Calculated properties

| Formula | Symmetry | Case | Method | Theoretical energy gap [eV] | experiment |
|---|---|---|---|---|---|
| intermetallic TiIrBi | F-43m, no. 216 | - | HSE06 | 1.45 | - |
| intermetallic YZr2Pt2Rh | I4mm, no. 107 | - | LDA | 0.00 | - |
| NaAgSe | F-43m | - | B3PW91 | 1.40 | - |
| CaMgGe | P4/nmm | - | r2SCAN-L | 0.28 | - |
| ordered HgSe0.25S0.75 | P-43m, no. 215 | - | LDA | 0.00 | - |
| Nb8TeSe3 | I4mm | - | HISS | 0.00 | - |
| ordered Zn2SnTe0.5Se2.5 | C2/m, no. 12 | - | PBEsol | 0.00 | - |
| Ti2VSi2 | P4/mbm | -0.5% uniaxial strain along [110] | LDA (VWN) | 0.00 | - |
| MgCdZnO3 | P3m1 | at 10 GPa | PBEsol0 | 2.68 | - |
| barium indium oxide Ba2InO4 | I4/mmm, no. 139 | - | vdW-DF2 | 0.00 | - |
| GaAl2P2As | P3m1, no. 156 | - | TASK | 2.31 | - |
| orthorhombic tridymite (SiO2) | C2221, no. 20 | ε_biax = -1% in the (001) plane | r2SCAN+rVV10 | 6.31 | unstrained SiO2 (amorphous, fused silica): band gap 9.0 eV (298 K) |
| ordered Al0.5InGa0.5O3 | P-6m2, no. 187 | - | CAM-B3LYP | 6.72 | - |
| ordered K0.5Na0.5NbO3 | Pm, no. 6 | ε_biax = -1.5% in the (001) plane | DD-PBE0 | 3.83 | - |
| zinc oxide ZnO | P63mc, no. 186 | ε_biax = +0.5% in the (11-20) plane | PBEsol | 0.59 | unstrained ZnO (phase not stated): band gap 3.2 eV (near room temperature) |
| ordered AuBr1.5Cl0.5 | Pm, no. 6 | - | optB86b-vdW | 0.00 | - |